Within LC-ωPBE-D3(BJ)/SMD//B3LYP-D4, the aqueous cleavage of the Si-N bond of SiF2-NH in the ring SiF2NH(SiH2NH)2 (a cluster model of silicon nitride) by water (in neat water with 3 additional explicit waters, associative route) (remark: this method missed its lab check) is found to have a Gibbs energy of the third intermediate relative to the separated reactants (adduct, 25 °C) of 2.1 kJ/mol, a Gibbs energy of the fourth transition state relative to the separated reactants (Si-N breaks, 25 °C) of 11.8 kJ/mol and a Gibbs energy of the product complex relative to the separated reactants (25 °C) of -40.1 kJ/mol.

Within r²SCAN+rVV10, AsH₃/(2×2)-O/Ru(0001) with a quarter monolayer of hcp-site O (molecular adsorption, coverage 0.99 nm⁻²) (remark: not checked against measurements; at best metastable, as a reacted form is lower in r2SCAN+rVV10) is found to have an adsorption energy (negative if bound) of -1.64 eV.